We ran r2SCAN meta-GGA on cubic BN (F-43m) with Ge at 6.25% of the N positions and a dopant density of 5.3 × 10²¹ /cm³ (periodic array of neutral dopants, at the undoped r2SCAN lattice, site symmetry -43m) (remark: not checked against measurements; another form is close in energy, and other methods may prefer it) and found that its mean nearest-neighbour distance of germanium is 1.829 Å, its displacement Δr of Ge relative to the host lattice site is 0.00 Å, its total magnetic moment per dopant is 1 μ_B, its mean nearest-neighbour distance at the substitution site in the pristine host is 1.563 Å, its direction-averaged linear strain of the lattice at zero stress is 2.423 % and its (Δa/a)/N_dopant is 4.56 Å3.